Calculated properties

LAK on r²SCAN geometries run on amorphous InGaZnO4, Zn atom (bonded to 4 O; 3.55 Å from the defect) at an O vacancy holding one H (charge -1; as H on metal; the missing O was bonded to 2 Ga and 1 Zn; nearest metals In at 2.0 Å, In at 2.1 Å, In at 2.4 Å, Ga at 2.8 Å and Ga at 3.5 Å) (remark: such values missed their lab check; a learned potential made the glass; it may ionize in a larger cell; metals trap two of the electrons, and in HSE06 such forms are almost never as stable as charge +1) finished: ⁶⁷Zn quadrupolar coupling constant C_Q = 25.2 MHz
r²SCAN+rVV10 run on bare tungsten(110), reaction Mo(NtBu)2(NMe2)2 → Mo(NtBu)(NMe2)2* + NtBu* (Mo(NtBu)2(NMe2)2 = bis(tert-butylimido)bis(dimethylamido)molybdenum) at a full inhibitor layer of acetic acid (bound by AcOH → C2H3O2* + ½ H2; 7.4 per nm²), lateral cell area: 1.48 nm² (remark: not checked against measurements; a surface atom is drawn up, over an unknown barrier; from a constrained structure, not a true saddle) finished: apparent activation energy relative to the separated reactants = 7.96 eV, activation barrier from the adsorbed state = 8.65 eV, TS energy on the inhibited surface relative to that on the uninhibited surface, each at its best site = 13.14 eV
HSE06-D3(BJ)//r²SCAN+rVV10 run on alpha-cristobalite SiO2 (101) surface, single silanol coverage 4.9 /nm², reaction O-AlEt2* → O-AlHEt* + CH2=CH2 (β-hydride elimination; following O-H* + AlEt3 → O-AlEt2* + C2H6; the grafted Al is bonded to one O and one OH of the surface), 1.63 nm² slab cell (remark: not checked against measurements) finished: activation energy barrier (Ea) = 2.05 eV, reverse activation energy from the adsorbed products = 0.58 eV
rev-vdW-DF2 with HSE06 band edges run on ScAl7N8 (Cm), In on Al's site, an ordered alloy, on the 2a site with 4 N neighbours at a mean 1.91 Å, with the pure elements as reservoirs (remark: not checked against measurements) finished: E_form (EF at midgap) = 3.48 eV, q minimizing the formation energy E_f(q) at EF = Eg/2 above the VBM = 0.00 e
PBEsol ΔSCF on r²SCAN+rVV10 geometries run on clean (111) surface of rhodium, surface Rh atom (bonded to 9 Rh, and to C of the adsorbate; 0.1 Å above the adsorbate-free surface's top heavy atom) beside reacted MgCp2 (split into C5H5Mg (on Rh) and C5H5 (on Rh)), adsorbate coverage of 1.01 per nm² (remark: its lab check passed, but had no case like this; other products may be lower) finished: binding energy of the Rh 3d5/2 photoemission line (zero at the Fermi level, calibrated using one measured line) = 307.00 eV, binding energy offset of the rhodium 3d5/2 photoemission peak from the substrate's own peak = -0.22 eV
r²SCAN+rVV10 run on Ge(100)-(2×1):OH,H with one OH and one H per dimer and the OH groups aligned along one side of the row, reaction O-H* + SiMe3(NMe2) → O-SiMe3* + HNMe2 (first ligand exchange), 1.28 nm² slab cell finished: d(H–N) at the TS (bond formed) = 1.04 Å, d(Si–O) at the TS (bond formed) = 2.28 Å, TS bond length of the O–H bond that is cleaved = 1.73 Å, TS bond length of the Si–N bond that is cleaved = 1.92 Å, lower bound on the magnitude of the imaginary frequency at the transition state = 101 cm^-1
LAK on r²SCAN geometries run on 3.0×10²¹ cm⁻³ As-doped SiC (polytype 4H, P63mc, Si-site dopant fraction 6.25%), ordered array of neutral impurities on quasi-cubic (k) sites, 4 nearest-neighbor C, pure host's r2SCAN lattice, local symmetry 3m, spin-orbit coupling neglected (remark: the same calculation in HSE06 missed its lab check; another form is close in energy, and other methods may prefer it) finished: electron effective mass from the plasma frequency (undoped host, rigid bands, same n) = 0.522 m0, rigid-band unscreened plasma energy of the pristine host at equal electron density = 2.83 eV
DFT-r2SCAN run on amorphous In-Ga-Zn oxide (In:Ga:Zn = 2:2:1), O atom (bonded to 1 In and 2 Ga; 2.79 Å from the defect) at interstitial H (charge +1; as a hydroxyl; nearest metals In at 2.3 Å, Ga at 2.6 Å, In at 2.6 Å, In at 2.7 Å and Ga at 2.9 Å) (remark: such values missed their lab check; a learned potential made the glass) finished: C_Q(¹⁷O) = 5.20 MHz, quadrupolar asymmetry = 0.69
rev-vdW-DF2 run on Ru(CO)3 adsorbed on O-precovered Ru(0001) with 12.6 O atoms per nm², simulation cell of 1.59 nm² in the surface plane finished: net charge of the adsorbed species by Bader analysis = 1.17 e, work function change upon adsorption, ΔΦ = -1.12 eV, largest harmonic frequency of the adsorbed species = 2107 cm^-1
DFT-PBEsol run on beta-Si3N4 (P63/m), silicon-site hafnium, charge state q = 0 (remark: its small supercell probably lowers the symmetry) finished: on-site spring constant k_min of hafnium in the most compliant direction = 27.2 eV/Å², middle eigenvalue of the on-site force-constant matrix of Hf = 35.1 eV/Å², on-site force constant of Hf along the stiffest direction = 41.8 eV/Å²
HSE06 on r²SCAN+rVV10 geometries run on (100)-cut slab of θ-Al2O3 (C2/m) with 6 cationic layers and vacuum on both sides, planes indexed in a 11.8 × 2.9 × 5.6 Å lattice, strained by +2% along both in-plane axes, bare surfaces (remark: this method missed its lab check; the k-mesh can miss a band edge) finished: IP (bulk VBM, average of both sides) = 7.72 eV
DFT-r2SCAN run on interstitial Cu at the Σ13 (510)[001] symmetric tilt grain boundary in diamond-cubic Si, most stable interstitial site, charge 0, one solute atom per 1.51 nm² (remark: not checked against measurements) finished: impurity segregation energy, bulk Si interstitial site as zero (negative = exothermic segregation) = -0.53 eV
PBE0-D3(BJ)//ωB97X-D3(BJ) run on gas-phase dissociative ionization e⁻ + GaEt2Cl → GaEt2 + Cl⁺ + 2 e⁻ (remark: not checked against measurements) finished: thermodynamic energy threshold E_thr at 0 K = 17.64 eV
PBEsol ΔSCF on r²SCAN+rVV10 geometries run on clean (111) surface of copper, surface Cu atom (bonded to 9 Cu, and to O of the adsorbate; 0.1 Å above the adsorbate-free surface's top heavy atom; one of 2 alike) beside intact adsorbed NO2, adsorbate coverage of 1.14 per nm² finished: binding energy of the Cu 2p3/2 photoemission line (zero at the Fermi level, calibrated using one measured line) = 932.55 eV, binding energy offset of the copper 2p3/2 photoemission peak from the substrate's own peak = -0.26 eV
HSE06 on r²SCAN geometries run on ZnO (P63mc), Ga_Zn at the (11-20) prismatic stacking fault, 1/2[1-101] shift, net charge +1 in units of the elementary charge (remark: not checked against measurements) finished: segregation energy at the site closest to the fault plane (negative = bound) = 0.053 eV, minimum segregation energy among sites near the fault, negative if attractive = -0.082 eV
LC-ωPBE-D3(BJ)/SMD//B3LYP-D4 run on aqueous-phase attack of the HF2⁻ ion that cleaves the Si–N bond of SiF3-NH2 (a cluster representing silicon nitride), 3 additional explicit water molecules, 1 M etchant, associative mechanism (remark: this method missed its lab check; another path, with a much lower barrier, may be taken instead; ωB97M-V's Si-N barriers are far below those from measured etch rates) finished: Gibbs energy of activation at 25 °C taken as the largest increase from the reactants or any preceding minimum = 54.0 kJ/mol, log10 of the Eyring rate constant per bond (s⁻¹) at 25 °C and 1 M etchant = 3.3